| Formula | Space group | System | experiment | Method | Result |
|---|---|---|---|---|---|
| Sr4Au4As3P | Imm2 | biaxial ε∥ = -0.5%, (001) plane | - | DFT-HSE06 | computed energy band gap 0.70 eV |
| diamond-cubic Ge | Fd-3m | at 2 GPa | Ge (Fd-3m): a = 5.657 Å (single crystal, p-type, net acceptors 3e16 cm-3); Ge (Fd-3m) at ambient pressure: density = 5.33 g/cm³ (300 K) | DFT-r2SCAN | cell parameter a 5.625 Å; mass density 5.420 g/cm³; average nearest-neighbour interatomic distance 2.436 Å; distance from germanium to the closest atom in its first coordination shell 2.436 Å; maximum distance from Ge to its first-shell neighbors 2.436 Å; volume change -2.599 % |
| NiAu8 | I4/mmm | - | - | WC | average DOS within approximately ±0.2 eV of the Fermi level 0.387 states/eV per atom |
| ScAlN2 | I41/amd | biaxial ε∥ = +0.75%, (001) plane | - | DFT-HSE06 | computed smallest valence-to-conduction band gap at the same k-point 2.169 eV |
| Li3RhO4 | Cmmm | +2% biaxial strain in the (010) plane, other dimensions held | - | revPBE0 | net spin moment 0.00 μB per atom |
| TiCuCoAl | F-43m | keeping the TiIrCoAl lattice | - | DFT-HSE06 | computed energy band gap 0.00 eV |
| CaCdBr2 | R-3m | - | - | DFT (LDA) | elastic modulus C13 7.91 GPa; elastic modulus C33 20.33 GPa; elastic modulus C44 4.20 GPa; polycrystalline Poisson's ratio ν (Hill average) 0.291; speed of sound (longitudinal, polycrystalline) 2.377 km s⁻¹; S-wave velocity of the polycrystalline material 1.291 km s⁻¹ |
| NbRh | P4/mmm | [100]–[001] shear strain: +3.6% | - | DFT-r2SCAN | average nearest-neighbour interatomic distance 2.752 Å; distance from rhodium to the closest atom in its first coordination shell 2.752 Å; maximum distance from Rh to its first-shell neighbors 2.850 Å |